| Compound | Space group | Theory | Energy of formation [eV per atom] |
|---|---|---|---|
| SnCdO2 | P4mm | LDA | -1.18 |